compound	symmetry	system	theory	remark	²⁷Al quadrupolar coupling constant [MHz]	Voronoi spin population of the atom [electrons]
wurtzite AlN	P63mc	Ge on Al's site next to Y on Al's site, charge 0, spin 1/2, about C1 symmetry, nucleus: Al with 4 N at 1.87 to 1.89 Å, 3.17 Å from the atom with the most spin	r²SCAN on HSE06 geometries	this charge is never the stable one	1.60	0.014